Computed values

Task: estimate the hybrid DFT (HSE06) result for a neutral missing Se atom (VSe) in ordered Cd0.75Zn0.25S0.5Se0.5 (space group Amm2) (32-atom supercell, referenced to the pure elements) (remark: doubtful: it includes the strain energy of another functional's geometry).
Answer: defect formation enthalpy ΔHf 2.72 eV

Q: What does hybrid DFT (HSE06) give for a (11-20)-oriented surface of strontium niobium oxide SrNbO3 (space group R-3c) (5.7 Å thick film) (remark: doubtful: it includes the strain energy of another functional's geometry)?
A: The surface energy γ is 1.26 J m-2.

Task: estimate the AM05 result for V15Co (space group Cmmm).
Answer: density of states within about 0.4 eV of the Fermi energy 1.465 states/eV per atom

Task: estimate the DFT (PBEsol) result for a (0 0 1)-oriented surface of YIrGa intermetallic (space group Pnma) (11.5 Å thick film).
Answer: density of states within about 0.2 eV of the Fermi energy 0.653 states/eV per atom